Simulation summary

Compound & Method & Remark & Allen–Feldman thermal conductivity κ$_{AF}$ at room temperature [W m-1 K-1] & Thermal diffusivity coefficient at room temperature [mm²/s] \\
\hline
a-Ga$_{22}$Te$_{21}$Se$_{27}$S$_{30}$ & r²SCAN+rVV10 & a learned potential made the glass; this method failed its lab check; its conductivities tend to be low & 0.160 & 0.117 \\
amorphous 94.7ZrO$_{2}$·5.3Al$_{2}$O$_{3}$ & r²SCAN+rVV10 & a learned potential made the glass; this method failed its lab check; its conductivities tend to be low & 1.04 & 0.416 \\
amorphous 73.4ZrO$_{2}$-26.6La$_{2}$O$_{3}$ (mol%) & r²SCAN+rVV10 & a learned potential made the glass; this method failed its lab check; its conductivities tend to be low & 0.828 & 0.360 \\
amorphous 86.4SnO$_{2}$·13.6In$_{2}$O$_{3}$ & r²SCAN+rVV10 & a learned potential made the glass; this method failed its lab check; its conductivities tend to be low & 0.843 & 0.339 \\
amorphous 68.9SnO$_{2}$-11.1Ga$_{2}$O$_{3}$-11.1HfO$_{2}$-8.9SiO$_{2}$ (mol%) & r²SCAN+rVV10 & a learned potential made the glass; this method failed its lab check; its conductivities tend to be low & 0.754 & 0.311 \\
amorphous 68.2ZrO$_{2}$-17.6Ta$_{2}$O$_{5}$-14.1SiO$_{2}$ (mol%) & r²SCAN+rVV10 & a learned potential made the glass; this method failed its lab check; its conductivities tend to be low & 0.875 & 0.366 \\
amorphous Ga28Se72 & r²SCAN+rVV10 & a learned potential made the glass; this method failed its lab check; its conductivities tend to be low & 0.171 & 0.121 \\
a-Sc$_{0.37}$Hf$_{0.35}$Zr$_{0.28}$O$_{1.507}$N$_{0.205}$ & r²SCAN+rVV10 & a learned potential made the glass; this method failed its lab check; its conductivities tend to be low & 0.940 & 0.370 \\
amorphous C56H33B11 at 2.242 g/cm³ & r²SCAN+rVV10 & a learned potential made the glass; the glass is under strong stress; this method failed its lab check; its conductivities tend to be low & 1.48 & 0.714 \\
a-Ge$_{32}$As$_{38}$Te$_{30}$ & r²SCAN+rVV10 & a learned potential made the glass; this method failed its lab check; its conductivities tend to be low & 0.165 & 0.119 \\
amorphous Si44Te56 & r²SCAN+rVV10 & a learned potential made the glass; this method failed its lab check; its conductivities tend to be low & 0.129 & 0.115 \\
amorphous 44.4TiO$_{2}$-38.6GeO$_{2}$-17Ta$_{2}$O$_{5}$ (mol%) & r²SCAN+rVV10 & a learned potential made the glass; this method failed its lab check; its conductivities tend to be low & 0.723 & 0.335 \\
amorphous 28.1Ga$_{2}$O$_{3}$·56.1ZnO·15.8In$_{2}$O$_{3}$ & r²SCAN+rVV10 & a learned potential made the glass; this method failed its lab check; its conductivities tend to be low & 0.774 & 0.301 \\
a-Sb$_{16}$S$_{84}$ & r²SCAN+rVV10 & a learned potential made the glass; this method failed its lab check; its conductivities tend to be low & 0.150 & 0.111 \\
a-Y$_{18.18}$Hf$_{18.18}$O$_{63.64}$ & r²SCAN+rVV10 & a learned potential made the glass; this method failed its lab check; its conductivities tend to be low & 0.831 & 0.343 \\
a-P$_{14}$Te$_{39}$Se$_{47}$ & r²SCAN+rVV10 & a learned potential made the glass; this method failed its lab check; its conductivities tend to be low & 0.132 & 0.107 \\
amorphous 54.5Nb$_{2}$O$_{5}$-10.7Ta$_{2}$O$_{5}$-13.2ZnO-21.5TeO$_{2}$ (mol%) & r²SCAN+rVV10 & a learned potential made the glass; this method failed its lab check; its conductivities tend to be low & 0.713 & 0.334 \\
amorphous 86.9Ta$_{2}$O$_{5}$·13.1SiO$_{2}$ & r²SCAN+rVV10 & a learned potential made the glass; this method failed its lab check; its conductivities tend to be low & 0.624 & 0.295 \\
a-Si$_{28}$B$_{55}$H$_{17}$ (mass density 1.849 g cm⁻³) & r²SCAN+rVV10 & a learned potential made the glass; this method failed its lab check; its conductivities tend to be low & 0.519 & 0.289 \\
amorphous 34.2B$_{2}$O$_{3}$-34.9MgO-17.4SiO$_{2}$-13.4CaO (mol%) & r²SCAN+rVV10 & a learned potential made the glass; this method failed its lab check; its conductivities tend to be low & 0.833 & 0.389 \\
amorphous 70.1HfO$_{2}$-16.2Sc$_{2}$O$_{3}$-13.6La$_{2}$O$_{3}$ (mol%) & r²SCAN+rVV10 & a learned potential made the glass; this method failed its lab check; its conductivities tend to be low & 0.820 & 0.334 \\
amorphous 54.2Bi$_{2}$O$_{3}$-32.7Nb$_{2}$O$_{5}$-13.1TiO$_{2}$ (mol%) & r²SCAN+rVV10 & a learned potential made the glass; this method failed its lab check; its conductivities tend to be low & 0.599 & 0.279 \\
a-As$_{40}$Te$_{25}$S$_{35}$ & r²SCAN+rVV10 & a learned potential made the glass; this method failed its lab check; its conductivities tend to be low & 0.143 & 0.108 \\
amorphous 55ZrO$_{2}$·45TiO$_{2}$ & r²SCAN+rVV10 & a learned potential made the glass; this method failed its lab check; its conductivities tend to be low & 1.09 & 0.420 \\
a-La$_{0.54}$Hf$_{0.24}$Al$_{0.22}$O$_{0.679}$N$_{0.627}$ & r²SCAN+rVV10 & a learned potential made the glass; this method failed its lab check; its conductivities tend to be low & 0.717 & 0.341 \\
amorphous 17.6Ga$_{2}$O$_{3}$-35.3GeO$_{2}$-23.5WO$_{3}$-23.5ZnO (mol%) & r²SCAN+rVV10 & a learned potential made the glass; this method failed its lab check; its conductivities tend to be low & 0.572 & 0.263 \\
a-Ge$_{27}$Te$_{23}$S$_{50}$ & r²SCAN+rVV10 & a learned potential made the glass; this method failed its lab check; its conductivities tend to be low & 0.154 & 0.127 \\
amorphous 25In$_{2}$O$_{3}$-42.5SnO$_{2}$-32.5SiO$_{2}$ (mol%) & r²SCAN+rVV10 & a learned potential made the glass; this method failed its lab check; its conductivities tend to be low & 0.676 & 0.292 \\
a-As$_{10}$Sb$_{24}$Te$_{58}$Se$_{8}$ & r²SCAN+rVV10 & a learned potential made the glass; this method failed its lab check; its conductivities tend to be low & 0.147 & 0.124 \\
a-As$_{25}$Te$_{15}$Se$_{60}$ & r²SCAN+rVV10 & a learned potential made the glass; this method failed its lab check; its conductivities tend to be low & 0.144 & 0.110 \\
amorphous Sn42Si24Zr20In14 oxide & r²SCAN+rVV10 & a learned potential made the glass; this method failed its lab check; its conductivities tend to be low & 0.753 & 0.322 \\
amorphous 8.9Ta$_{2}$O$_{5}$-16.8ZrO$_{2}$-2.8La$_{2}$O$_{3}$-71.5TeO$_{2}$ (mol%) & r²SCAN+rVV10 & a learned potential made the glass; this method failed its lab check; its conductivities tend to be low & 0.548 & 0.261 \\